1. P42/nmc-phase Hf₀.₅Zr₀.₅O₂ whose cation sites are 6.25% V and whose anion sites are 3.12% N, zero stress, one Hf₁₅Zr₁₅V₂O₆₂N₂ special quasirandom structure (SQS): GGA-PBEsol (remark: not checked against measurements) computed bandgap energy (counting any defect levels) 2.59 eV
2. rutile-phase TiO₂ containing 1 Ba and 2 Ta in place of Ti atoms per 8 formula units, most stable of the configurations tested, unstressed, monoclinic Cm: GGA-PBEsol (remark: not checked against measurements; the rutile cell is probably only metastable; the rutile cell is partly reconstructed) computed bandgap energy 2.93 eV
3. 180° domain wall on the (010) plane of Pca2_1 Hf₀.₇₅Zr₀.₂₅O₂, with the tetragonal pattern kept and the polar layers shifted by half a cell, cations ordered with one Zr in each 12-atom cell: r2SCAN+rVV10 (remark: not checked against measurements) computed bandgap energy (of a single domain, on the supercell's k-mesh) 4.70 eV, computed bandgap energy (with the walls, on the supercell's k-mesh) 4.57 eV, valence-band edge shift with respect to the single domain 0.12 eV, conduction band minimum relative to that of a single domain -0.01 eV
4. polar orthorhombic (Pca21) HfO2 with Ba on 3.12% of the cation sites and compensating vacancies on 1.56% of the O sites, (001) film at +2% biaxial strain, one quasi-random Hf31BaO63 cell, uniform polarization reversal with the polar and spacer layers swapping roles: HSE06 on r2SCAN+rVV10 geometries computed bandgap energy (at the transition state) 5.51 eV
5. 3-layer stack of BN in Ab Bc Ab stacking, stacking written from the bottom layer up, anion sites capitalized: r2SCAN+rVV10 (remark: not checked against measurements) computed bandgap energy 4.98 eV
6. layered hexagonal (held flat) Al0.75Sc0.25N with Zn on 18.8% of the cation sites and compensating vacancies on 6.25% of the N sites, stress-free, one quasi-random Al27Sc12Zn9N45 cell: HSE06 on r2SCAN+rVV10 geometries (remark: this method missed its lab check) computed bandgap energy (counting any defect levels) 1.86 eV
7. scandium-doped ZrO₂, antipolar orthorhombic phase (Pbca), 6.25% of cation sites doped, 1.56% of oxygen sites vacant as compensation, zero stress, one Zr₃₀Sc₂O₆₃ special quasirandom structure (SQS): HSE06 on r2SCAN+rVV10 geometries (remark: not checked against measurements) computed bandgap energy (counting any defect levels) 4.97 eV
8. Ga-substituted wurtzite Al₀.₇₅Sc₀.₂₅N (50% cation-site substitution), stress-free, single Ga₂₄Sc₁₂Al₁₂N₄₈ special quasirandom structure, collective polarization reversal through the hexagonal-BN-like intermediate: HSE06 on r2SCAN+rVV10 geometries computed bandgap energy (at the transition state) 3.19 eV
9. polar Pca2₁ HfO₂ containing In on 6.25% of cation sites together with compensating O-site vacancies on 1.56% of O sites, (111) film, 0% epitaxial strain, one Hf₃₀In₂O₆₃ SQS supercell: r2SCAN+rVV10 (remark: not checked against measurements) computed bandgap energy (counting any defect levels) 3.94 eV
10. anatase TiO2 with 1 Zn for Ti and 1 O vacancy in 12 formula units, lowest arrangement found, stress-free, space group Cm: DD-PBE0 on r2SCAN+rVV10 geometries (remark: not checked against measurements) computed bandgap energy 4.02 eV
11. (Ga, La)-codoped w-AlN with Ga on 4.17% and La on 4.17% of cation sites, zero stress, one Al₄₄Ga₂La₂N₄₈ special quasirandom structure (SQS): GGA-PBEsol (remark: the same calculation in HSE06 missed its lab check) computed bandgap energy (counting any defect levels) 3.13 eV
12. 3-layer stack of WSi2N4 in AbBcBbA BcCaCcB CbBaBbC stacking, stacking written from the bottom layer up, anion sites capitalized: HSE06 on r2SCAN+rVV10 geometries (remark: not checked against measurements) computed bandgap energy 2.59 eV
13. Ni-doped tetragonal (P42/nmc) Hf₀.₅Zr₀.₅O₂ with Ni on 6.25% of cation sites and compensating vacancies on 3.12% of O sites, zero stress, one Hf₁₅Zr₁₅Ni₂O₆₂ special quasirandom structure (SQS): HSE (remark: not checked against measurements; the tetragonal cell is distorted, and is tetragonal only on average) computed bandgap energy (counting any defect levels) 4.90 eV
14. Mg-substituted wurtzite ZnO (50% cation-site substitution), (0001) epitaxial film, biaxial strain of +3%, alloy modelled by one Zn₂₄Mg₂₄O₄₈ SQS, spatially uniform P reversal passing through hexagonal BN-like layers: HSE06 on r2SCAN+rVV10 geometries computed bandgap energy (at the transition state) 3.76 eV
15. rocksalt-structured GaN with 25% of its cation sites taken by Zn and 12.5% by Nb, zero stress, one Ga₃₀Zn₁₂Nb₆N₄₈ special quasirandom structure (SQS): HSE06 on r2SCAN+rVV10 geometries (remark: this method missed its lab check) computed bandgap energy (counting any defect levels) 2.17 eV
16. a 5-layer stack of MoS2 in AbA BcB CaC AbA BcB stacking, sites lettered from the bottom, anions in capitals: HSE06 on r2SCAN+rVV10 geometries (remark: not checked against measurements) computed bandgap energy 1.42 eV